First-principles data

AgNO3 (space group R3c), Ho on Ag's site / r2SCAN with HSE06 band edges (remark: further charges may be stable) / number of unpaired spins in the +2 charge state (4f electrons not counted) 0.00 / number of unpaired spins in the +1 charge state (4f electrons not counted) 1 / number of unpaired spins in the 0 charge state (4f electrons not counted) 2
AgCd2AlTe4 (space group I-42m), (001) surface, outermost layer a half layer of Cd, subsurface 2 Te / r2SCAN+rVV10 / specific surface energy 0.45 J/m²
ilmenite-type MnGeO3 (space group R-3), (01-12) surface, outermost layer O, subsurface O and Mn / r2SCAN+U / unoccupied surface-state position below the conduction band edge 0.16 eV / average surface stress (f_xx + f_yy)/2 (positive in tension) 1.1 N/m
Y6BSe3S2 (space group C2/m), (10-1) surface, outermost layer Y, subsurface Y4BSe3S2 / r²SCAN / average surface stress (f_xx + f_yy)/2 (positive in tension) 1.4 N/m
InTaF6 (space group Fm-3m) / r²SCAN / energy above the convex hull 27 meV/atom / cohesive energy (E_coh) 5.06 eV/atom / density 3.31 g/cm^3 / heat of formation with spin-orbit effects included -3.100 eV/atom
Cd2GeSiP4 (space group I-4), Si vacancy, in the growth that favours it most / r2SCAN with HSE06 band edges / formation energy (E_F = E_g/2) 1.75 eV
CaGeO3 (space group P-1), oxygen-site chlorine (Cl_O), Wyckoff position 2i (0.09, 0.1, 0.1) / r2SCAN with HSE06 band edges / zero-phonon line for hole capture in charge state -1 3.14 eV / lattice relaxation energy for hole capture by the -1 charge state 1.40 eV / average phonon energy for hole capture in charge state -1 45 meV / Huang–Rhys factor S (lower bound, hole capture, q = -1) 31.1 / classical barrier for nonradiative hole capture in charge state -1 0.54 eV / PL peak position for radiative hole capture by the -1 charge state 1.74 eV
antifluorite K2PtCl6, (110) surface, outermost layer 2 Cl, subsurface K2PtCl2 / r2SCAN+rVV10 / specific surface energy 0.23 J/m²